Calculated properties

Formula & System & Theory & Remark & Minimum segregation energy over all sites, relative to the most stable bulk Mo site (negative if bound) [eV] \\
\hline
Cl at the Σ3 (110) twist grain boundary in bcc Mo & 1.19 solute atoms per nm² & RPBE & the same calculation in r2SCAN missed its lab check & -0.53 \\